Within RPBE at r2SCAN's lattice, a Mg substitutional on Si (Mg$_{\mathrm{Si}}$) in β-Si$_{3}$N$_{4}$ (charge -2, Cs symmetry, local vibrational mode: the 3rd highest of 3, mostly of atoms other than the defect's Mg) (remark: may lie within the host's longitudinal optical band) is found to have a harmonic wavenumber of 1181 cm-1. Within HSE06 on r2SCAN geometries, an O atom (bonded to 2 Ga and 2 Zn; 3.01 Å from the defect) at an O vacancy (charge 0; the missing O was bonded to 1 In and 2 Ga; nearest metals Ga at 1.5 Å, Ga at 1.7 Å, In at 2.4 Å, In at 3.2 Å and Ga at 3.6 Å) in non-crystalline InGaZnO$_{4}$ formed by cooling at 3 kelvin per picosecond (remark: such values missed their lab check; a learned potential made the glass) is found to have a quadrupole coupling C_Q of ¹⁷O of -2.73 MHz. the gas-phase reaction HfCl3(OtBu) → HfCl3(OH) + Me2C=CH2 was studied in transition-state theory on ωB97M-V//PBE0-D3(BJ) (remark: not checked against measurements), where its log10 of the high-pressure rate constant in s⁻¹ (200 °C) equals -9.0, its log10 of the high-pressure rate constant in s⁻¹ (300 °C) equals -4.9 and its log10 of the high-pressure rate constant in s⁻¹ (400 °C) equals -2.1. Within ωB97M-V//ωB97X-D3(BJ), the gas-phase reaction ZrCl$_{3}$(NCO)⁻ → ZrCl$_{2}$(NCO)⁻ + Cl (remark: not checked against measurements; a ground state's spin is unsure; spin-contaminated) is found to have a dissociation energy at 0 K of 5.17 eV. the reaction Si(SiH$_{3}$)$_{2}$(OH)-SiH$_{3}$ + HF$_{2}$⁻ (Si-Si cleavage, aqueous, Si cluster model) (2 further explicit waters, etchant at 1 mol/L, associative path) was studied in ωB97M-V/C-PCM//B3LYP-D4 (remark: this method missed its lab check), where its Gibbs energy barrier at 25 °C (largest rise from the reactants or any minimum reached first) equals 70.4 kJ/mol and its log10 of the Eyring rate per bond in s⁻¹ (25 °C, 1 mol/L of etchant) equals 0.5. Within a collision-limit estimate on CCSD(T)//PBE0-D3(BJ), the gas-phase reaction GaMe2F → GaMe2 + F (remark: not checked against measurements) is found to have a log10 of an upper bound on the high-pressure rate constant in s⁻¹ (200 °C) of -45.8, a log10 of an upper bound on the high-pressure rate constant in s⁻¹ (300 °C) of -34.8 and a log10 of an upper bound on the high-pressure rate constant in s⁻¹ (400 °C) of -27.1. Within r2SCAN with HSE06 band edges, interstitial Ar (Ar$_{\mathrm{i}}$) in tetragonal ZrO$_{2}$ (P4$_{2}$/nmc) (remark: a lower state may be missing; the carriers may be the host's own; a further charge may be stable) is found to have a highest stable charge of 4 e and a lowest stable charge of -1 e. Manganese as a solute on the (111) face of cubic Cu (Fm$\bar{3}$m) (unreconstructed, with the A step (close-packed, with a square microfacet), on the vicinal (557) surface with terraces 12.4 Å wide, one Mn per 7.6 Å of step, with Mn in place of a top-layer Cu atom in the terrace's middle) was studied in DFT-PBEsol, where its magnetic moment of Mn equals 3.8 μB.